RuCoNi2Si8 in R3m, no. 160 (under 6 GPa pressure) was studied in DFT (PBEsol), where its length of lattice vector a equals 3.763 Å, its length of lattice vector c equals 37.73 Å, its density equals 5.407 g cm⁻³, its average nearest-neighbor distance ⟨dNN⟩ equals 2.288 Å, its min. Ru–1NN distance equals 2.354 Å and its maximum first-shell Ru–neighbour separation r_max equals 2.480 Å. Zr2TiPdSi4 in Pm, no. 6 ((001) biaxial strain, ε = -3.6%) was studied in DFT (PBE), where its length of lattice vector a equals 4.897 Å, its b equals 3.592 Å, its length of lattice vector c equals 7.463 Å, its density equals 5.681 g cm⁻³, its average nearest-neighbor distance ⟨dNN⟩ equals 2.471 Å and its min. Zr–1NN distance equals 2.611 Å. Within DFT (PBE), ordered SnPtS3.5Se0.5 in Cm, no. 8 (-2% strain applied along the [010] axis) is found to have a length of lattice vector a of 12.73 Å, a b of 7.142 Å, a length of lattice vector c of 7.450 Å, a density of 5.570 g cm⁻³, an average nearest-neighbor distance ⟨dNN⟩ of 2.442 Å and a min. Sn–1NN distance of 2.579 Å. Within DFT (r2SCAN), Ti4AlC2As in P-6m2 (+2% uniaxial strain along [1-100]) is found to have a length of lattice vector a of 3.166 Å, a length of lattice vector c of 12.84 Å, a density of 4.797 g cm⁻³, an average nearest-neighbor distance ⟨dNN⟩ of 2.287 Å, a min. Ti–1NN distance of 2.127 Å and a maximum first-shell Ti–neighbour separation r_max of 2.173 Å. Within DFT (PBE), ordered Si1.5Sn0.5C in I-4m2, no. 119 (under 20 GPa pressure) is found to have a length of lattice vector a of 2.927 Å, a length of lattice vector c of 18.63 Å, a density of 4.724 g cm⁻³, an average nearest-neighbor distance ⟨dNN⟩ of 2.000 Å, a min. Si–1NN distance of 1.823 Å and a maximum first-shell Si–neighbour separation r_max of 1.829 Å. titanium arsenide (TiAs) in P63/mmc, no. 194 was studied in DFT (PBEsol), where its length of lattice vector a equals 3.603 Å, its length of lattice vector c equals 11.97 Å, its density equals 6.062 g cm⁻³, its average nearest-neighbor distance ⟨dNN⟩ equals 2.536 Å, its min. As–1NN distance equals 2.509 Å and its maximum first-shell As–neighbour separation r_max equals 2.618 Å. When it is measured, a = 3.64, c = 12.05 Å (B_i). Within DFT (PBEsol), diplatinum silicide (Pt2Si) in P63/mmc, no. 194 is found to have a length of lattice vector a of 4.083 Å, a length of lattice vector c of 6.070 Å, a density of 15.85 g cm⁻³, an average nearest-neighbor distance ⟨dNN⟩ of 2.506 Å, a min. Pt–1NN distance of 2.357 Å and a maximum first-shell Pt–neighbour separation r_max of 3.035 Å. In experiments on Pt2Si (α, ZrH2 type, I4/mmm), the density is 15.196 g/cm³ (at 34 at.% Si, X-ray density). hexagonal gadolinia in P-3m1, no. 164 ((0001) biaxial strain, ε = -0.5%) was studied in DFT (PBEsol), where its length of lattice vector a equals 3.687 Å, its length of lattice vector c equals 5.868 Å, its density equals 8.713 g cm⁻³, its average nearest-neighbor distance ⟨dNN⟩ equals 2.292 Å, its min. Gd–1NN distance equals 2.221 Å and its maximum first-shell Gd–neighbour separation r_max equals 2.576 Å. In the lab, unstrained Gd2O3 (Ia-3) shows a density of 7.407 g/cm³ (291 K, pycnometry).